Simulation summary

## Fe-Zn-Al compound FeZn2Al6 in P-62m, +1% biaxial strain in (0001), no Poisson relaxation
rMS-RPBEl results
DOS within ~0.2 eV of EF: 0.406 states/eV per atom